DFT results

Cu₂B₂SeS₃(30-1) surface (space group #5) was studied in r2SCAN meta-GGA, where its E_surf equals 0.41 J/m^2.
cubic Ca₃PCl₃(310) surface was studied in r2SCAN+rVV10, where its E_surf equals 0.69 J/m^2.
Within r2SCAN+D4, CS₂O₃F₂(01-11) surface (space group #152) is found to have an E_surf of 0.12 J/m^2.
Within r2SCAN meta-GGA, InRh₄As₃(101) surface (space group #6) is found to have an E_surf of 1.27 J/m^2.